- ZnF2(110) with one added ZnF2 unit, ligand transfer F* + SiCl4 → Cl* + SiFCl3, which hands Cl to the added Zn atom (originally bonded to 5 F), 1.65 nm² cell: ωB97M-V//r2SCAN+rVV10 (remark: not checked against measurements; the product has a lower form) reaction energy ΔE = E(separated products) − E(separated reactants) -0.60 eV, energy to desorb the gaseous product 0.80 eV
- glassy MgSiO3, reaction Mg-O + HCl → Mg-Cl + H-O of one molecule with one Mg-O bond, attack at Mg in 6-fold O coordination, breaking a typical 2.35 Å bond to O, which has 1 Si and 3 Mg nearest neighbors and bond angles of 79°, 113° and 126° with that bond: r2SCAN+rVV10 (remark: this method missed its lab check on reaction energies; a learned potential made the glass; other bonds change too; the search is unsure in glasses with a metal; the molecule splits at another bond first) energy of the product minus that of the free molecule plus the empty glass 0.78 eV
- glassy GeSe2, reaction Ge-Se + HF → Ge-F + H-Se of one molecule with one Ge-Se bond, for one representative 2.41 Å Ge–Se bond, attacked Ge coordinated by 4 Se, leaving Se by 2 Ge, Ge–Se–Ge angle 103°: PBE0-D3(BJ) on r2SCAN+rVV10 geometries (remark: the same calculation in r2SCAN+rVV10 missed its lab check on reaction energies; a learned potential made the glass; includes a lasting rearrangement of the glass) energy of the product minus that of the free molecule plus the empty glass 0.58 eV
- CC(O)CC(O)O(a) → OC(O)CCO(a) + C(a) on the iridium (100) surface: RPBE//rev-vdW-DF2 (remark: not checked against measurements) reaction energy relative to isolated adsorbed species, without coadsorbate interactions -0.29 eV
- monoclinic ZrO2(-111) hydroxylated to 4.5 bridging OH/nm², reaction O-H* + Ta(NMe2)5 → O-Ta(NMe2)4* + HNMe2 (first ligand exchange), 1.33 nm² surface cell: rev-vdW-DF2//r2SCAN+rVV10 (remark: not checked against measurements) reaction energy after byproduct desorption, relative to the separated reactants -1.29 eV, final-state energy with the by-product desorbed, referenced to the isolated reactants (best site found) -1.80 eV, energy change on going from infinitely separated reactants to surface-bound products, before any desorb -2.04 eV, energy of desorption of the volatile reaction product 0.76 eV
- amorphous SrTiO3, reaction Ti-O + HCl → Ti-Cl + H-O of one molecule with one Ti-O bond, at one 2.12 Å bond picked as typical, with the attacked Ti bonded to 5 O, and the leaving O to 2 Ti and 2 Sr at angles of 97°, 100° and 134° to the bond: r2SCAN on r2SCAN+rVV10 geometries (remark: the same calculation in r2SCAN+rVV10 missed its lab check on reaction energies; a learned potential made the glass; other bonds change too; the search is unsure in glasses with a metal; the molecule falls apart with no barrier) energy of the product minus that of the free molecule plus the empty glass 0.10 eV
- CH3N(CH2)CH2CH2N(CH3)CH3(ads) → CH3N(CH)CH2CH2N(CH3)CH3(ads) + H(ads) on Al-terminated Ni2Al3(10-11): optB88-vdW//rev-vdW-DF2 (remark: not checked against measurements) reaction energy relative to isolated adsorbed species, without coadsorbate interactions 0.03 eV
- the reaction Si2Cl6* → 2 SiCl3* on Si-terminated NiSi2(111) precovered with 15.6 Ni per nm², 1.15 nm² cell: r2SCAN+rVV10//rev-vdW-DF2 (remark: not checked against measurements) reaction energy relative to isolated adsorbed species, without coadsorbate interactions -2.55 eV